DFT results

compound; functional; remark; result
Fm-3m Pt(110) on P-43m Cu3VSe4(110), fit 2; r2SCAN+rVV10 with HSE06 band edges; this method failed a lab check: a barrier's change between two metals on one substrate; "n-type Schottky barrier 0.819 eV; p-type Schottky barrier 0.877 eV"
fluorite-type PtIn2 (110) on top of α-W (110), fit 2; r2SCAN+rVV10; -; "W_sep 3.75 J/m²; smallest cross-interface atomic separation 2.69 Å; V_CPD -0.496 eV"
tetragonal Ag2BaGeS4 (001) on top of zinc-blende beryllium telluride (110), fit 3; r2SCAN+rVV10; -; "W_sep 0.287 J/m²; smallest cross-interface atomic separation 2.14 Å; interfacial dipole -0.178 eV"
fcc gold (110) on top of anti-bixbyite magnesium phosphide (110); r2SCAN+rVV10; this method failed a lab check: work of separation; W_sep 2.01 J/m²
trigonal titanium diselenide (0001) on top of tetragonal AlInAs2 (100) [zincblende (110)]; r2SCAN+rVV10; this method failed a lab check: work of separation; W_sep 0.264 J/m²
tetragonal cadmium tin phosphide (110) with a cubic zinc selenide (110) overlayer; r2SCAN+rVV10 with HSE06 band edges; -; "E_v(ZnSe) - E_v(CdSnP2) -0.467 eV; E_c(ZnSe) - E_c(CdSnP2) 0.676 eV"
β-TeO3 (01-12) with a trigonal Cs2PtC2 (11-20) overlayer; r2SCAN+rVV10 with HSE06 band edges; -; "E_v(Cs2PtC2) - E_v(TeO3) 3.32 eV; E_c(Cs2PtC2) - E_c(TeO3) 1.69 eV"
Pm-3m ThTe(100) on I4/mmm Ca4Bi2O(001); r2SCAN+rVV10 with HSE06 band edges; this method failed a lab check: a barrier's change between two metals on one substrate; "n-type Schottky barrier 0.0330 eV; p-type Schottky barrier 0.890 eV"
Fm-3m Al(111) on R-3m Bi2Te2S(0001), fit 2; r2SCAN+rVV10; -; "smallest cross-interface atomic separation 3.00 Å; interfacial dipole -0.168 eV"
half-Heusler niobium iron antimonide (110) with a cation-ordered rock-salt lithium orthoniobate (110) overlayer; r2SCAN+rVV10 with HSE06 band edges; -; "E_v(Li3NbO4) - E_v(NbFeSb) -3.62 eV; E_c(Li3NbO4) - E_c(NbFeSb) 0.609 eV"
Cmc21 Si2N2O(110) on Fm-3m HfO2(110); r2SCAN+rVV10; -; "W_sep 2.40 J/m²; smallest cross-interface atomic separation 1.65 Å; interfacial dipole 2.48 eV"
tetragonal magnesium hydride (100) with a palmierite-type strontium orthovanadate (01-12) overlayer; r2SCAN+rVV10 with HSE06 band edges; -; "E_v(Sr3V2O8) - E_v(MgH2) -1.12 eV; E_c(Sr3V2O8) - E_c(MgH2) -0.765 eV"